compound; system; theory; average distance between the defect Al atom and 4 neighboring O atoms [Å]; net μ_spin [Bohr magnetons]
A-type La2O3; Al–Y defect pair (Al_La–Y_La), charge 0, C1 but nearly Cs symmetry; DFT-r2SCAN; 1.798; 0